crystal; space group; functional; theoretical widest band gap in the vicinity of the Fermi level [eV]; theoretical E_LUMO − E_HOMO [eV]
Ga8Se3S5; P3m1; HSE06+D3; 2.234; 2.234
MgCu2SiSe4; Pmn21; hybrid DFT (HSE06); 2.116; 2.116